DFT results

Q: What does r2SCAN give for CdSrSi (P6$_{3}$/mmc, No. 194)?
A: The density is 4.758 g/cm³, the mean distance to the nearest neighbour is 2.898 Å, the lattice constant a is 4.551 Å, the lattice constant c is 8.879 Å and the mean distance from the Cd site to its 3 nearest neighbours is 2.627 Å.

Task: estimate the HSE06 result for LiRbI$_{2}$O$_{6}$ (Pm, No. 6).
Answer: density 3.556 g/cm³, mean distance to the nearest neighbour 1.912 Å, lattice constant a 4.874 Å, lattice constant b 6.077 Å, lattice constant c 7.075 Å and β of the conventional cell 99.85 °